CH2CHCH/Mo(110) adsorption system by optB88-vdW//rev-vdW-DF2 (remark: the same calculation in rev-vdW-DF2 missed its lab check) => formation energy (against CH4(g) and H2(g)) 1.54 eV
SiIOH adsorbed on the Si-terminated Mo5Si3(110) surface by RPBE//rev-vdW-DF2 (remark: the same calculation in rev-vdW-DF2 missed its lab check) => formation energy (against H2O(g), SiH4(g), HI(g) and H2(g)) -1.79 eV
F_i defect in amorphous In-Ga oxide, cation ratio In:Ga = 1:2, site where it relaxes to a fluoride ion in charge state -1, F coordinated to two In atoms at 2.11 and 2.13 Å, EF at the CBM, relative to ½F2 by HSE06 (relaxed in HSE06) (remark: a learned potential made the glass; not checked against measurements; one site in one model; includes a lasting rearrangement of the glass) => formation energy (charge -1) -3.15 eV
CCHCHCCCHO/Rh(211) adsorption system by rev-vdW-DF2 (remark: this method missed its lab check) => formation energy (against CH4(g), H2O(g) and H2(g)) 6.06 eV